DFT results

[r²SCAN] Cs2PbCdBr6 in P4/mmm, tetragonal: E_form = -1.58 eV atom⁻¹
[r²SCAN+D4] Bi2Sb2Se3Te3 in C2/m, monoclinic: E_form = -0.28 eV atom⁻¹
[PET-OMAD-S (machine-learned potential)] Hf6C5N in C2/m: E_form = -1.21 eV atom⁻¹
[PET-MAD-S 1.6 (machine-learned potential)] Li3Mg5 in Im-3m: E_form = -0.04 eV atom⁻¹
[RPBE] Fe2SnGe in P-6m2 (remark: doubtful: it includes the strain energy of another functional's geometry): E_form = 0.09 eV atom⁻¹
[PBE+D3(BJ)] In5Ga3Te2Se2S4 in P3m1, trigonal: E_form = -0.47 eV atom⁻¹
[TPSS] argutite (GeO2) (remark: doubtful: it includes the strain energy of another functional's geometry): E_form = -1.67 eV atom⁻¹; vs experiment: formation enthalpy -580.2 kJ/mol (crII, 298.15 K)
[r²SCAN+rVV10] HfSn2S2Se4 in Cm (remark: doubtful: it includes the strain energy of another functional's geometry): E_form = -0.82 eV atom⁻¹
[PET-OMat-S (machine-learned potential)] Sc4As3P in Pm-3m: E_form = -1.39 eV atom⁻¹
[DFT-LDA] Hf4SeS3Te4 in P3m1, trigonal, 2D form, 1 layer thick (remark: doubtful: it includes the strain energy of another functional's geometry): E_form = -1.15 eV atom⁻¹
[GGA-PBEsol] Mg9Zn2CdO12 in C2/m, monoclinic (remark: doubtful: it includes the strain energy of another functional's geometry): E_form = -2.36 eV atom⁻¹
[PET-MAD-S 1.6+D3(BJ) (machine-learned potential)] BiAs3SeTe5 in Cm, monoclinic: E_form = -0.06 eV atom⁻¹